r²SCAN+rVV10 predicts that TiAs (titanium monoarsenide) in P63/mmc has an E_f of -1.08 eV per atom.
DFT-PBE gives La2Lu2Hf3O12 in P1 (non-spin-polarized) an E_f of -3.44 eV per atom.
DFT (r2SCAN) gives Ti2FeCu3Al2 in Pn-3m a D_calc of 6.20 g cm⁻³, an energy above the lowest-energy combination of other phases of -1 meV per atom, a cohesive energy of 4.44 eV per atom and a total DOS at the Fermi energy of 0.31 per eV per atom.
DFT (r2SCAN) gives ordered Ba2CuHg0.5Zn0.5O4 in I4/mmm a V/N of 16.2 Å3/atom.
DFT (r2SCAN) predicts that U4Si3 in C2/m has a V/N of 18.9 Å3/atom.
DFT-PBE predicts that Lu2Ni3AlSi4 in Ibam has a net magnetization of 0.00 μB/atom.
r²SCAN+U+rVV10 gives Ag2MnI4 in I-42m a D_calc of 5.12 g cm⁻³ and an energy above the lowest-energy combination of other phases of 35 meV per atom.
r²SCAN+rVV10 predicts that KZn2As2 in I4/mmm has a D_calc of 4.69 g cm⁻³, an energy above the lowest-energy combination of other phases of 29 meV per atom, a cohesive energy of 2.50 eV per atom and a total DOS at the Fermi energy of 0.28 per eV per atom.
DFT (r2SCAN) gives BaFeGe2O6 in I4/mmm a D_calc of 4.69 g cm⁻³, an energy above the lowest-energy combination of other phases of 78 meV per atom and a cohesive energy of 5.17 eV per atom.
DFT (r2SCAN) predicts that LiCo3B2 in P6/mmm has a V/N of 10.0 Å3/atom.
DFT-PBEsol predicts that CuZnGa4S8 in P1 has an E_f of -0.62 eV per atom.
DFT-PBEsol gives Cu2V2O7 (copper(II) pyrovanadate) in C2/m a bandwidth W of the frontier d manifold of 0.93 eV, a dominant hopping parameter t for the frontier d bands of 0.168 eV and a spread in frontier d-orbital energies εd of 0.00 eV.
DFT (r2SCAN) predicts that MnRuSb in P4/nmm has a V/N of 18.4 Å3/atom.
r²SCAN+rVV10 gives BaSi3P2Se4 in C2/c a net magnetization of 0.00 μB/atom.
DD-r²SCANH with spin-orbit coupling predicts that ZnSO4 (anhydrous zinc sulfate) in P-1 has a calculated band-gap energy of 10.72 eV.
DFT (r2SCAN) predicts that Li3Sb5O13 in P1 has a D_calc of 5.09 g cm⁻³, an energy above the lowest-energy combination of other phases of 46 meV per atom and a cohesive energy of 4.30 eV per atom.